First-principles data

We ran MS-B86bl on hexagonal Hf1 S4 V1 (P-6m2) (keeping the WHfS$_{4}$ lattice) and found that its net spin moment is 0.17 μB/atom.

We ran HSE06+D3(BJ) on trigonal Hf1 Pb1 Se3 Te1 (P3m1) (biaxial ε$_{∥}$ = +2.4%, (0001) plane) and found that its total energy per atom referenced to zero strain is 9.980 meV/atom and its mean in-plane stress σ$_{∥}$ (positive = tensile) is 2.402 GPa.